DFT results

crystal	case	method	remark	result
gas-phase reaction CH3CH2SH + Si(OCH3)(OSiH3)3 → Si(OH)(OSiH3)3 + CH3CH2SCH3	second reactant: a molecular model of a methoxy group; surface modeled: silica	ωB97X-D3(BJ)	-	distance between the newly bonded H and O atoms in the first product 0.96 Å; BO_Mayer(H–O) of the new bond in product 1 0.93; C-S distance (new bond, second product) 1.80 Å; Mayer bond order of the new C-S bond in the second product 1.03; Hirshfeld charge of the reaction-site C atom in the second product -0.13 e
gas-phase reaction H2O + Si(NH2)(OSiH3)3 → NH3 + Si(OH)(OSiH3)3	second reactant: a molecular model of an amino group on oxide; surface modeled: silicon oxynitride	ωB97X-D3(BJ)	-	d(H-O) for the reacting bond of reactant 1 0.96 Å; MBO(H–O) for the reacting bond in the first reactant 1.00; internuclear distance of the reacting Si–N bond in the second reactant 1.70 Å; MBO(Si–N) for the reacting bond in the second reactant 1.31; q_Hirshfeld(Si) at the reaction site in reactant 2 0.58 e
the reactant complex of the gas-phase reaction Al(CH3CH(CH3)O)(CH3)2 + HOSiH2OSiH2OH → Al(OSiH2OSiH2OH)(CH3)2 + CH3CH(CH3)OH	singlet; second reactant: a molecular model of a pair of neighbouring silanols; surface modeled: silica	ωB97X-D3(BJ)	-	hydrogen–oxygen distance for the bond that the reaction forms 1.69 Å; MBO(H–O) for the bond formed during the reaction 0.09
transition state of the gas-phase reaction MoO2Br2 + Si(OH)(CH3)(OSiH3)2 → MoO(OSi(CH3)(OSiH3)2)(OH)Br2	singlet path; second reactant: a molecular model of a silanol beside a methyl; surface modeled: a low-k organosilicate	ωB97X-D3(BJ)	-	distance between the H and O atoms of the bond being broken 1.28 Å; Mayer bond order of the scissile hydrogen–oxygen bond 0.34; Mo···O separation in the nascent bond 2.11 Å; Mo–O Mayer bond order (forming bond) 0.55; H···O separation in the nascent bond 1.16 Å; H–O Mayer bond order (forming bond) 0.53
reactant complex of the gas-phase reaction Ru(C2H5)Cp(CO) + C6H5OH → RuH(OC6H5)(C2H5)Cp(CO)	singlet; second reactant: a molecular model of a phenolic hydroxyl; surface modeled: an oxidised carbon mask, or a resist	ωB97X-D3(BJ)	-	H-O bond length (bond that breaks during the reaction) 0.98 Å; H-O Mayer bond order (bond broken by the reaction) 0.91; ruthenium–hydrogen distance for the bond that the reaction forms 2.66 Å; MBO(Ru–H) for the bond formed during the reaction 0.04; ruthenium–oxygen distance for the bond that the reaction forms 3.57 Å; MBO(Ru–O) for the bond formed during the reaction 0.00
transition state of the gas-phase reaction Mo(cyclo[CH2CHCHCHCHCHCH])(CO)2 + Si(OH)(NH2)3 → MoH(cyclo[CH2CHCHCHCHCHCH])(OSi(NH2)3)(CO)2	singlet path; second reactant: a molecular model of a silanol on nitride; surface modeled: silicon nitride	ωB97X-D3(BJ)	-	distance between the H and O atoms of the bond being broken 1.47 Å; Mayer bond order of the scissile hydrogen–oxygen bond 0.19; Mo···H separation in the nascent bond 1.68 Å; Mo–H Mayer bond order (forming bond) 0.59; Mo···O separation in the nascent bond 2.17 Å; Mo–O Mayer bond order (forming bond) 0.42
addition RuOF₄(g) + CH₃OH(g) → Ru(CH₃O)(OH)F₄(g)	-	ωB97X-D3(BJ)	spin-contaminated	H···O separation in the product after cleavage of this bond 4.36 Å; Mayer bond order of the broken H-O bond in the product 0.00; product Ru-O bond length (bond formed by the reaction) 2.09 Å; Mayer bond order of the new Ru-O bond in the product 0.46; product H-O bond length (bond formed by the reaction) 0.97 Å; Mayer bond order of the new H-O bond in the product 0.92
reactant complex of the gas-phase reaction Hf(CH3O)3Cp + SiH3OH → Hf(OSiH3)(CH3O)2Cp + CH3OH	singlet; second reactant: a molecular model of a lone silanol, in its smallest model; surface modeled: silica	ωB97X-D3(BJ)	-	hydrogen–oxygen distance for the bond that the reaction forms 2.87 Å; MBO(H–O) for the bond formed during the reaction 0.00
the reactant complex of the gas-phase reaction CH3CH2OH + cyclo[OSiH2OSiH2OSiH2OSiH2] → CH3CH2OSiH2OSiH2OSiH2OSiH2OH	singlet; second reactant: a molecular model of a siloxane ring of four Si; surface modeled: silica	ωB97X-D3(BJ)	-	H-O bond length (bond that breaks during the reaction) 0.96 Å; H-O Mayer bond order (bond broken by the reaction) 0.96; Si-O bond length (bond that breaks during the reaction) 1.63 Å; Si-O Mayer bond order (bond broken by the reaction) 1.11; hydrogen–oxygen distance for the bond that the reaction forms 2.66 Å; MBO(H–O) for the bond formed during the reaction 0.00
the gas-phase reaction Mo(MeCp)(CO)(NO) + B(OH)(OSiH3)2 → MoH(OB(OSiH3)2)(MeCp)(CO)(NO)	second reactant: a molecular model of boron's hydroxyl; surface modeled: silica	ωB97X-D3(BJ)	-	H···O separation in the product after cleavage of this bond 3.53 Å; Mayer bond order of the broken H-O bond in the product 0.00; product Mo-H bond length (bond formed by the reaction) 1.69 Å; Mayer bond order of the new Mo-H bond in the product 0.77; product Mo-O bond length (bond formed by the reaction) 2.05 Å; Mayer bond order of the new Mo-O bond in the product 0.60
gas-phase reaction H2O + SiH(NH2)3 → H2 + Si(OH)(NH2)3	second reactant: a molecular model of a hydride on nitride; surface modeled: silicon nitride	ωB97X-D3(BJ)	-	d(H-O) for the reacting bond of reactant 1 0.96 Å; MBO(H–O) for the reacting bond in the first reactant 1.00; internuclear distance of the reacting Si–H bond in the second reactant 1.49 Å; MBO(Si–H) for the reacting bond in the second reactant 0.95; silicon partial charge in reactant 2 (Hirshfeld scheme) 0.42 e
reactant complex of the gas-phase reaction Hf(CH3O)(MeCp)2(CH3) + C6H5OH → Hf(OC6H5)(MeCp)2(CH3) + CH3OH	singlet; second reactant: a molecular model of a phenolic hydroxyl; surface modeled: an oxidised carbon mask, or a resist	ωB97X-D3(BJ)	-	hydrogen–oxygen distance for the bond that the reaction forms 1.78 Å; MBO(H–O) for the bond formed during the reaction 0.08
Si(OCH₃)₃(CH₂CH₂CH₃)···Si(OH)₂(OSiH₃)₂ pre-reactive complex leading to Si(OCH₃)₂(CH₂CH₂CH₃)(OSi(OH)(OSiH₃)₂) + CH₃OH in the gas phase	singlet; second reactant: a molecular model of a geminal silanol; surface modeled: silica	ωB97X-D3(BJ)	-	hydrogen–oxygen distance for the bond that the reaction forms 1.81 Å; MBO(H–O) for the bond formed during the reaction 0.05
transition state of the gas-phase protolysis Rh(acac)(cod) + HCl → Rh(cod)Cl + Hacac	singlet path; Hacac: acetylacetone (enol), acac: acetylacetonate, cod: 1,5-cyclooctadiene	ωB97X-D3(BJ)	-	H···O separation in the nascent bond 1.18 Å; H–O Mayer bond order (forming bond) 0.42
the transition state of the gas-phase reaction Ru(C2H5)Cp(CO) + HOSiH2OSiH2OH → RuH(OSiH2OSiH2OH)(C2H5)Cp(CO)	singlet path; second reactant: a molecular model of a pair of neighbouring silanols; surface modeled: silica	ωB97X-D3(BJ)	-	distance between the H and O atoms of the bond being broken 1.40 Å; Mayer bond order of the scissile hydrogen–oxygen bond 0.25; Ru···H separation in the nascent bond 1.61 Å; Ru–H Mayer bond order (forming bond) 0.61; Ru···O separation in the nascent bond 2.15 Å; Ru–O Mayer bond order (forming bond) 0.36
gas-phase complex formed between RuOF₄ and H₂O prior to the addition step that gives Ru(OH)₂F₄	singlet state	ωB97X-V	-	H-O bond length (bond that breaks during the reaction) 0.97 Å; H-O Mayer bond order (bond broken by the reaction) 0.96; ruthenium–oxygen distance for the bond that the reaction forms 2.34 Å; MBO(Ru–O) for the bond formed during the reaction 0.36; hydrogen–oxygen distance for the bond that the reaction forms 4.32 Å; MBO(H–O) for the bond formed during the reaction 0.00
product complex of the gas-phase reaction Si(CH3)3(OCH3) + Si(OH)(NH2)3 → Si(CH3)3(OSi(NH2)3) + CH3OH	singlet; second reactant: a molecular model of a silanol on nitride; surface modeled: silicon nitride	ωB97X-D3(BJ)	-	hydrogen–oxygen distance for the bond that the reaction forms 0.98 Å; MBO(H–O) for the bond formed during the reaction 0.90
gas-phase reaction Ru(tmm)(CO)2 + Si(OH)(NH2)3 → RuH(OSi(NH2)3)(tmm)(CO)2	second reactant: a molecular model of a silanol on nitride; surface modeled: silicon nitride; tmm: trimethylenemethane	ωB97X-D3(BJ)	the new group bends back onto the metal, which a surface may not allow; a species has a lower, rearranged form; a species is a high-lying triplet, not what would really form	H···O separation in the product after cleavage of this bond 2.68 Å; Mayer bond order of the broken H-O bond in the product 0.00
transition state of the gas-phase protolysis Ni(acac)2 + N2H4 → Ni(NH2NH)(acac) + Hacac	singlet path, step 2 of 2; Hacac: acetylacetone (enol), acac: acetylacetonate	ωB97X-V	spin-contaminated	hydrogen–oxygen distance for the bond that the reaction forms 1.24 Å; MBO(H–O) for the bond formed during the reaction 0.52
the transition state of the gas-phase addition WOF4 + H2O → W(OH)2F4	singlet path	ωB97X-V	-	distance between the H and O atoms of the bond being broken 1.24 Å; Mayer bond order of the scissile hydrogen–oxygen bond 0.41; W···O separation in the nascent bond 2.06 Å; W–O Mayer bond order (forming bond) 0.73; H···O separation in the nascent bond 1.21 Å; H–O Mayer bond order (forming bond) 0.47
the reactant complex of the gas-phase reaction H2O + Si(OH)3(Si(OH)3) → SiH(OH)3 + Si(OH)4	singlet; second reactant: a molecular model of an oxygen vacancy, which is an Si-Si bond; surface modeled: silica	ωB97X-D3(BJ)	-	H-O bond length (bond that breaks during the reaction) 0.98 Å; H-O Mayer bond order (bond broken by the reaction) 0.97; bond length d_Si–Si of the cleaving bond 2.33 Å; Mayer bond order of the breaking Si–Si bond 0.87; hydrogen–silicon distance for the bond that the reaction forms 3.05 Å; MBO(H–Si) for the bond formed during the reaction 0.00
product complex of the gas-phase reaction Al(CH3CH(CH3)O)(CH3)2 + SiF(OH)(OSiH3)2 → Al(OSiF(OSiH3)2)(CH3)2 + CH3CH(CH3)OH	singlet; second reactant: a molecular model of a silanol beside a fluoride; surface modeled: silica	ωB97X-D3(BJ)	-	hydrogen–oxygen distance for the bond that the reaction forms 0.98 Å; MBO(H–O) for the bond formed during the reaction 0.89
transition state of the gas-phase protolysis Ni(acac)2 + HCl → Ni(acac)Cl + Hacac	triplet path; Hacac: acetylacetone (enol), acac: acetylacetonate	ωB97X-V	-	H···O separation in the nascent bond 1.26 Å; H–O Mayer bond order (forming bond) 0.35
the transition state of the gas-phase protolysis Pt(acac)2 + HI → Pt(acac)I + Hacac	singlet path; Hacac: acetylacetone (enol), acac: acetylacetonate	ωB97X-D3(BJ)	-	H···O separation in the nascent bond 1.01 Å; H–O Mayer bond order (forming bond) 0.78
gas-phase reaction MoOF4 + Si(OOH)(OSiH3)3 → Mo(OOSi(OSiH3)3)(OH)F4	second reactant: a molecular model of a hydroperoxide; surface modeled: silica	ωB97X-D3(BJ)	-	H···O separation in the product after cleavage of this bond 2.22 Å; Mayer bond order of the broken H-O bond in the product 0.00; product Mo-O bond length (bond formed by the reaction) 1.94 Å; Mayer bond order of the new Mo-O bond in the product 0.90; product H-O bond length (bond formed by the reaction) 0.99 Å; Mayer bond order of the new H-O bond in the product 0.87
gas-phase reaction Ru(dmbd)(CO)2 + C6H5OH → RuH(OC6H5)(dmbd)(CO)2	second reactant: a molecular model of a phenolic hydroxyl; surface modeled: an oxidised carbon mask, or a resist; dmbd: 2,3-dimethylbutadiene	ωB97X-V	-	H···O separation in the product after cleavage of this bond 2.91 Å; Mayer bond order of the broken H-O bond in the product 0.00; product Ru-H bond length (bond formed by the reaction) 1.55 Å; Mayer bond order of the new Ru-H bond in the product 0.91; product Ru-O bond length (bond formed by the reaction) 1.98 Å; Mayer bond order of the new Ru-O bond in the product 0.54
the gas-phase addition MoOF4 + H2O → Mo(OH)2F4	-	ωB97X-D3(BJ)	-	H···O separation in the product after cleavage of this bond 4.10 Å; Mayer bond order of the broken H-O bond in the product 0.00; product Mo-O bond length (bond formed by the reaction) 1.83 Å; Mayer bond order of the new Mo-O bond in the product 1.19; product H-O bond length (bond formed by the reaction) 0.97 Å; Mayer bond order of the new H-O bond in the product 0.93
product complex of the gas-phase protolysis Al(CH3CH(CH3)O)(CH3)2 + HI → Al(CH3)2I + CH3CH(CH3)OH	singlet state	ωB97X-D3(BJ)	-	hydrogen–oxygen distance for the bond that the reaction forms 0.97 Å; MBO(H–O) for the bond formed during the reaction 0.92
transition state of the gas-phase reaction Ru(cymene) + Si(OH)(NH2)3 → RuH(OSi(NH2)3)(cymene)	triplet path; second reactant: a molecular model of a silanol on nitride; surface modeled: silicon nitride; cymene: p-cymene	ωB97X-D3(BJ)	another of the model's groups binds in the highest saddle, which may lie too low	distance between the H and O atoms of the bond being broken 1.65 Å; Mayer bond order of the scissile hydrogen–oxygen bond 0.15; Ru···H separation in the nascent bond 1.62 Å; Ru–H Mayer bond order (forming bond) 0.75; Ru···O separation in the nascent bond 2.63 Å; Ru–O Mayer bond order (forming bond) 0.25
gas-phase reaction H2O + cyclo[OSiH2OSiH2] → HOSiH2OSiH2OH	second reactant: a molecular model of a siloxane ring of two Si; surface modeled: silica	ωB97X-D3(BJ)	-	d(H-O) for the reacting bond of reactant 1 0.96 Å; MBO(H–O) for the reacting bond in the first reactant 1.00; internuclear distance of the reacting Si–O bond in the second reactant 1.68 Å; MBO(Si–O) for the reacting bond in the second reactant 1.06; q_Hirshfeld(Si) at the reaction site in reactant 2 0.5 e
gas-phase addition MoO2(acac)2 + H2O → MoO(acac)2(OH)2	acac: acetylacetonate	ωB97X-D3(BJ)	-	H···O separation in the product after cleavage of this bond 2.98 Å; Mayer bond order of the broken H-O bond in the product 0.00; product Mo-O bond length (bond formed by the reaction) 1.86 Å; Mayer bond order of the new Mo-O bond in the product 1.13; product H-O bond length (bond formed by the reaction) 0.97 Å; Mayer bond order of the new H-O bond in the product 0.93
saddle point of the gas-phase H₂O + c-(OSiH₂OSiH₂OSiH₂OSiH₂) → HOSiH₂OSiH₂OSiH₂OSiH₂OH reaction	singlet path; second reactant: a molecular model of a siloxane ring of four Si; surface modeled: silica	ωB97X-D3(BJ)	-	distance between the H and O atoms of the bond being broken 1.37 Å; Mayer bond order of the scissile hydrogen–oxygen bond 0.33; distance between the Si and O atoms of the bond being broken 1.83 Å; Mayer bond order of the scissile silicon–oxygen bond 0.70; H···O separation in the nascent bond 1.09 Å; H–O Mayer bond order (forming bond) 0.59